1. CsK2Cu3As2 (#166), P = 8 GPa: r2SCAN meta-GGA average volume per atom 21.5 Å3/atom
2. InGa2AlO6 (R-3): PET-OMat-S+D3(BJ) (machine-learned potential) C44 67.53 GPa, Poisson's ratio (Voigt–Reuss–Hill average) 0.272, polycrystalline longitudinal elastic wave velocity vl 7.106 km s⁻¹, transverse sound velocity vt of the polycrystalline aggregate 3.978 km s⁻¹, θD from the mean sound velocity 598.1 K
3. Nb8Pd (#139): SG4 formation energy -0.09 eV atom⁻¹
4. TiRuGa (#189): r2SCAN+SOC formation energy -0.62 eV atom⁻¹
5. NaAg2BiCl6 (#146): PET-OMat-S (machine-learned potential) formation energy -1.11 eV atom⁻¹
6. TiRuC (#31): DFT-LDA formation energy -0.47 eV atom⁻¹
7. Pb2O3 (#14), uniaxial [100] strain of +3%, laterally clamped: DFT (PBEsol) (remark: doubtful) ε∞ (isotropic average) 7.521, isotropically averaged refractive index n(λ → ∞) 2.742
8. CdZnSSe (Pmm2), -1.2% biaxial strain in the (001) plane: r2SCAN meta-GGA average volume per atom 23.7 Å3/atom
9. La2AlSi (Pmc21): r2SCAN meta-GGA cell parameter a 4.162 Å, lattice parameter b 6.147 Å, lattice parameter c 8.627 Å, theoretical density 5.009 g/cm³, nearest-neighbor distance averaged over all atoms 2.906 Å
10. Zr2Ge (#140): MACE-MPA-0 (machine-learned potential) bulk elastic modulus 114 GPa
11. Ba2OsBiO6 (#148), -0.75% [1-100] uniaxial strain: B3LYP (remark: not the ground state; doubtful: the cells may differ in a second way, such as a distortion that only some of them made, so their differences needn't come from the stated change) theoretical Eg 2.35 eV
12. Ga4Al3Sb7 (#160): DFT (PBEsol) average volume per atom 28.8 Å3/atom
13. NbNi2 (#191), P = 12 GPa: PET-OMAD-S (machine-learned potential) average volume per atom 12.0 Å3/atom
14. Rb4AuICl2 (#10): r2SCAN meta-GGA average volume per atom 41.1 Å3/atom
15. wurtzite BAs (#186): HSE06 hybrid DFT theoretical Eg 1.81 eV; vs lab value: BAs (zincblende, F-43m): band gap = 1.82 eV
16. Zr3SnO8 (#215): HSE12s+SOC average volume per atom 11.0 Å3/atom